Computed values

r²SCAN run on kurgantaite (SrCaB5O9Cl·H2O) (remark: signs depend on the cell's orientation) finished: piezoelectric constant e31 = -0.13 C/m², piezoelectric constant e32 = -0.07 C/m², piezoelectric constant e33 = 0.80 C/m², piezoelectric constant e34 = 0.11 C/m², piezoelectric constant e35 = -0.09 C/m², piezoelectric constant e36 = -0.07 C/m²
r²SCAN run on hexagonal Y2CuAuO4 (space group P-6m2, #187) (remark: signs depend on the cell's orientation) finished: piezoelectric constant e22 = -0.06 C/m²
r²SCAN run on Rb3VO(CO3)(O2)2 (space group Cm) (remark: signs depend on the cell's orientation) finished: piezoelectric constant e31 = 0.06 C/m², piezoelectric constant e32 = -0.08 C/m², piezoelectric constant e33 = 0.10 C/m², piezoelectric constant e35 = 0.06 C/m²
PBEsol+U run on triclinic SrV3(BO3)4 (space group P1, #1) (remark: signs depend on the cell's orientation) finished: piezoelectric constant e21 = -0.13 C/m², piezoelectric constant e22 = 0.29 C/m², piezoelectric constant e23 = -0.13 C/m², piezoelectric constant e24 = -0.17 C/m², piezoelectric constant e25 = 0.16 C/m², piezoelectric constant e26 = 0.06 C/m²
r²SCAN run on MgGa2TiO6 (space group R3) (remark: signs depend on the cell's orientation) finished: piezoelectric constant e11 = -0.80 C/m², piezoelectric constant e14 = 0.48 C/m², piezoelectric constant e15 = -0.11 C/m², piezoelectric constant e22 = -0.03 C/m², piezoelectric constant e31 = 0.18 C/m², piezoelectric constant e33 = 0.07 C/m²
r2SCAN+U and HSE06 run on orthorhombic Y3MnO7 (space group C2221, #20) (remark: signs depend on the cell's orientation) finished: piezoelectric constant e14 = -0.08 C/m², piezoelectric constant e25 = -0.07 C/m², piezoelectric constant e36 = -0.17 C/m²
r2SCAN and HSE06 run on ZnMnAl4Se8 (space group C2) (remark: signs depend on the cell's orientation) finished: piezoelectric constant e34 = 0.09 C/m², piezoelectric constant e36 = 0.00 C/m²
PBEsol+U run on monoclinic Ca2CuRh3O8 (space group Cm, #8) (remark: signs depend on the cell's orientation) finished: piezoelectric constant e31 = 0.35 C/m², piezoelectric constant e32 = 0.08 C/m², piezoelectric constant e33 = -0.24 C/m², piezoelectric constant e35 = 0.25 C/m²